With r²SCAN, we obtain for NbCoNi3Ag (space group R3m) a volume of 12.4 Å³ per atom.
Calculations on the (10-10) surface plane of Mo5Ta (space group P-3m1) (7.7 Å film) with r²SCAN yield a density of states within about 0.2 eV of the Fermi level of 0.812 states/eV per atom.
With BEEF-vdW, we obtain for a (100)-oriented slab of Co5Cr (about 7 Å thick ({110} on the underlying cubic axes), with Rh for the outermost Co) (remark: doubtful) a work function of 4.83 eV.
Calculations on P substituting for N (next to 3 Ga and 3 Sc) in Sc3InGa2N6 (space group Pm) (1 in 12) with r²SCAN yield a computed widest gap near the Fermi level of 0.997 eV and a computed gap between filled and empty levels of 0.997 eV.
Calculations on the (001) surface plane of Co4LaB4 (space group P4_2/n) (7.5 Å film) with r2SCAN+rVV10 yield a work function of 3.77 eV.
Calculations on a Pt_Ni center in NiTiP (space group Pnma) (1 in 8) with AM05 (remark: doubtful: it includes the strain energy of another functional's geometry) yield a substitution energy of 0.58 eV.
With MS0, we obtain for a Zn_Al center in Al2CuAgTe4 (space group I-42m) (1 in 8) a computed widest gap near the Fermi level of 1.020 eV and a computed gap between filled and empty levels of 0.000 eV.
With HSE06, we obtain for the (100) surface plane of SnPt2Ca2 (space group Immm) (8.9 Å film) a computed band gap of 0.00 eV.
With LDA, we obtain for Ag3Pd5 (space group Cmmm) a volume of 14.8 Å³ per atom.
With LDA, we obtain for Ag7ZnPt (space group Imm2) (remark: doubtful: it includes the strain energy of another functional's geometry) a formation energy of -0.01 eV per atom.
With r²SCAN, we obtain for Au substituting for Ir in IrGe4 (space group P3121) (1 in 6) a density of states within about 0.4 eV of the Fermi level of 0.197 states/eV per atom.
Calculations on the (111) surface plane of GaRh3 (space group Pm-3m) (8.8 Å film) with r²SCAN yield a work function of 4.94 eV.
With r²SCAN, we obtain for Hf3Ti2S4Se6 (space group Cm) (remark: doubtful: it includes the strain energy of another functional's geometry) a formation energy of -1.54 eV per atom.
With v2-sregTM, we obtain for the (0001) surface plane of Nb3Ta4 (space group R-3m) (13.2 Å film) a work function of 4.02 eV.
With r²SCAN, we obtain for a neutral Te_Bi center in BiIn4Te3 (space group I4/mmm) (32-atom cell) a mean outward shift of the defect site's first shell of neighbours of 0.021 Å and a largest shift of a host atom of 0.070 Å.
With HSE06, we obtain for a neutral Te_Cd center in ordered Mg0.4Cd0.4Hg0.2Te (space group C2) (30-atom cell) a computed widest gap near the Fermi level of 1.589 eV and a computed gap between filled and empty levels of 1.589 eV.
Calculations on the (101) surface of Sr3Ca4 (space group I4/mmm) (9.0 Å film) with r²SCAN yield a mean distance to the nearest neighbour of 3.887 Å, a distance between the film's outermost nuclei of 8.244 Å and a shortest distance between two atoms of 3.736 Å.
Calculations on the (110) surface plane of PdRuAs (space group F-43m) (12.1 Å film) with HSEsol+SOC yield a work function of 4.87 eV.
Calculations on a Mn_Cd center (next to 3 S and 3 Se) in Cd4PbS3Se2 (space group C2/m) (1 in 12) with HSE06 yield a lattice constant a of 13.21 Å, a lattice constant b of 3.972 Å, a lattice constant c of 9.793 Å, a mean distance from the doped site to its 6 nearest neighbours of 2.736 Å and a change in volume per atom of -0.620 %.
With HSE06, we obtain for a neutral Ge_Zn center (site 3 of 3) in Zn5Ir6Ge (space group Cmmm) (36-atom cell) a density of states within about 0.4 eV of the Fermi level of 0.208 states/eV per atom.
Calculations on BaSrMgAs2 (space group Cmc21) with r²SCAN yield a hole mass (harmonic mean over directions) of 0.492 m_e.
Calculations on the (010) surface plane of VK2Cl3F (space group Immm) (9.8 Å film) with PBEsol (remark: not the ground state) yield a magnetic moment of 0.43 μB per atom.
With PBEsol, we obtain for Ga6Ag5Mg (space group C2/m) a formation energy of -0.07 eV per atom.
Calculations on S substituting for Te in Ge3Se2Te (space group P21/m) (1 in 8) with AM05 (remark: doubtful: it includes the strain energy of another functional's geometry) yield a substitution energy of -0.20 eV.